DFT results

BaO (P6_3/mmc) by GGA-PBEsol -> modulus of rigidity 30 GPa, Young's modulus E 81 GPa; vs experimental value: BaO (Fm-3m): shear modulus = 36 GPa (298 K)
CoGa2Al2 (P4mm), (001) surface, no spin by r2SCAN meta-GGA (remark: perhaps lowered by a distortion) -> surface energy γ 0.75 J/m²
Hf3SnO2(AsO4)4 (Cm), neutral O vacancy defect (Vac(O)), O-rich chemical potentials by r2SCAN meta-GGA -> defect formation energy 2.19 eV
Cs2MgBeAs2 (Ibam) by optB86b-vdW -> calculated VBM–CBM gap 0.96 eV